First-principles data

RPBE run on copper at a Σ7 (321)[1̄11] symmetrical tilt grain boundary in face-centered cubic iridium, 1.21 solute atoms per nm² (remark: the same calculation in r2SCAN missed its lab check) finished: E_seg at the most stable site (reference: most stable site in bulk Ir, negative = bound) = -0.15 eV